DFT results

1. bare Ru(0001), gain peak (mostly the bend of CH bonded to two C and N) in the infrared difference spectrum (after less before, reacting groups only, field normal to the surface, 20 cm-1 line width) of the step SiH3(NiPr2) → SiH3* + NiPr2*, 1.0 nm² cell: r2SCAN+rVV10 (remark: not checked against measurements; the product may have lower forms) IR intensity gain per cell, expressed as a single line of equal peak height 13 km/mol